Computed values

antiperovskite Mn₃ZnC, spin polarization neglected | DFT-PBE | V/N: 10.8 A^3/atom